[GW (G0W0@r²SCAN)] LiNbO3-type ZnGeO3 [R3c], Re substituting for Ge, 1 in 8 (remark: doubtful): computed largest spacing between adjacent energy levels near the Fermi level = 2.105 eV
[GGA-PBEsol] BaMo3Se3 [P63/m], (10-10) surface, 7.7 Å film: DOS within ~0.2 eV of E_F = 0.357 states/eV per atom
[vdW-DF3-opt2] Hf2Ni4ZnGa(10-10) surface [P-3m1], film thickness 10.5 Å: vacuum work function = 4.13 eV
[HSE12s] Ga3AsSb2 [Pmm2]: computed largest spacing between adjacent energy levels near the Fermi level = 0.651 eV, computed HOMO-LUMO energy gap ΔE_HL = 0.651 eV
[HSE] K2PbCr2O8 [R-3m], V_O^0 center (site 2 of 2), 26-atom supercell, elemental reference states (remark: doubtful: it includes the strain energy of another functional's geometry): defect formation enthalpy ΔH_f = 2.06 eV
[r²SCAN] Ba2SnSiS6 [C2]: conduction-band effective mass = 0.72 m0
[mBEEF] Ag4SnBi [F-43m], H_i^0 center, 24-atom supercell, elemental reference states (remark: doubtful: it includes the strain energy of another functional's geometry): defect formation enthalpy ΔH_f = 0.53 eV
[GAM] In4GaAl3Sb8 [R3m], Cd substituting for In (site 1 of 2), 1 in 8 (remark: doubtful: it includes the strain energy of another functional's geometry): ΔE_sub = 0.48 eV
[GGA-PBEsol] CaPS3, ultrathin sheet: ionisation energy = 6.76 eV
[HSE] TiRu3O8 [P2/m], V_O^0 center (site 2 of 4), periodic cell with 48 atoms: DOS within ~0.4 eV of E_F = 0.242 states/eV per atom
[GGA-PBEsol] Ta2Nb(100) surface [I4/mmm], film thickness 11.5 Å: surface energy γ = 2.78 J/m2
[DD-r²SCANH] WO3 [P4/nmm]: computed largest spacing between adjacent energy levels near the Fermi level = 1.870 eV, computed HOMO-LUMO energy gap ΔE_HL = 1.870 eV; vs lab value: WO3 (phase not stated): band gap = 2.6 eV (direct)
[r²SCAN] Hf2InC(11-20) surface [R3m], film thickness 6.6 Å: vacuum work function = 3.50 eV
[EV93] TiP2S6 [R3]: conduction-band effective mass = 2.30 m0
[rev-vdW-DF2] AuPS2 [Pm] (remark: without LO-TO splitting): highest-frequency Γ mode without LO–TO splitting = 562 cm^-1
[TPSS] In2Ga2S3Se, ultrathin sheet: conduction-band effective mass = 0.22 m0
[r²SCAN] Pt5GaAs [P4/mmm]: length of lattice vector a = 3.951 Å, cell length c = 7.057 Å
[DFT-LDA] La3In2Ga(10-10) surface [P-3m1], film thickness 4.7 Å: vacuum work function = 3.26 eV
[MVS] ordered Mg1.5Zn0.5Au [P4/mmm]: DOS within ~0.2 eV of E_F = 0.266 states/eV per atom
[SCAN+rVV10] TaV2C2 [R-3m]: DOS within ~0.4 eV of E_F = 0.506 states/eV per atom
[GGA-PBEsol] Ti2Mo4Si5 [C2/c] (remark: doubtful: it relaxed to a cell whose proportions differ from the given one's by over 8%): DOS within ~0.4 eV of E_F = 0.636 states/eV per atom
[r²SCAN] V2Pt3(110) surface [I4/mmm], film thickness 5.7 Å: surface energy γ = 2.64 J/m2
[GGA-PBEsol] RuRh8(100) surface [I4/mmm], film thickness 12.0 Å: surface energy γ = 2.89 J/m2
[r²SCAN] alpha-MoGe2: optical reflectivity at a wavelength of 589 nm = 47.37 %, RI at 589 nm = 5.118, imaginary refractive index (589 nm) = 1.212, RI at 193 nm = 1.890, imaginary refractive index (193 nm) = 3.440